First-principles data

Formula, Symmetry, Case, Method, Remark, Enthalpy relative to the Pnnm structure [meV/atom]
BeSe2, Pa-3, at 2 GPa, rMS-RPBEl, -, -28.49
indium(I) selenide, P63/mmc, pressure: 4 GPa, BEEF-vdW, doubtful: it includes the strain energy of another functional's geometry, -55.95